Simulation summary

## Zn in place of one Al atom in the top plane of the Al-terminated Al3Ti(110) surface
RPBE on rescaled rev-vdW-DF2 geometries results
remark: the same calculation in rev-vdW-DF2 missed its lab check on pure metals
substitution energy (Zn taken from solid Zn, Al returned to solid Al): 0.21 eV
segregation energy (from the like site 5.4 Å deep, negative if this site is favored): -0.29 eV